DFT results

At the harmonic transition-state theory on rev-vdW-DF2 level, the reaction Ti(CH3CH(CH3)O)4* → Ti(CH3CH(CH2)O)(CH3CH(CH3)O)3* + H* on Si/Ti-terminated C54-TiSi2(131) (axes a < b < c) (remark: this method missed its lab check on barriers) shows a log10 of the forward rate constant in s⁻¹ (200 °C) of -0.8, a log10 of the forward rate constant in s⁻¹ (300 °C) of 1.5, a log10 of the forward rate constant in s⁻¹ (400 °C) of 3.1, a log10 of the backward rate constant in s⁻¹ (300 °C, per site at unit coverages) of 3.5 and a log10 of the reaction probability per collision from the gas (300 °C) of 0.0.
At the harmonic transition-state theory on optB88-vdW//rev-vdW-DF2 level, the reaction Sc(Me-amd)Cp2* → Sc(Me-amd)(Cp)* + (Cp)* on Al/Sc-terminated Al3Sc(111) precovered with 15.3 Al per nm² (2.03 nm² cell, Me-amd: N,N'-dimethylacetamidinate) (remark: the same calculation in rev-vdW-DF2 missed its lab check on clean surfaces' barriers; the surface itself rearranges; the layer rearranges into a higher form than its reference, and a lower one may exist; the path may rise further; only an estimate, as no saddle converged; may be too fast, as any rise to the separated fragments isn't counted) shows a log10 of the forward rate constant in s⁻¹ (200 °C) of 2.6, a log10 of the forward rate constant in s⁻¹ (300 °C) of 4.2, a log10 of the forward rate constant in s⁻¹ (400 °C) of 5.3 and a log10 of the reaction probability per collision from the gas (300 °C) of -4.0.